Calculated properties

Calculations on indium gallium selenide (InGa3Se4) (P3m1) with HSE06+D3(BJ) yield a calculated smallest direct gap of 1.380 eV. With GGA-PBEsol, we obtain for lithium titanium oxide (LiTiO3) (P4mm) (remark: without LO-TO splitting) a highest zone-center phonon of 557 cm⁻¹.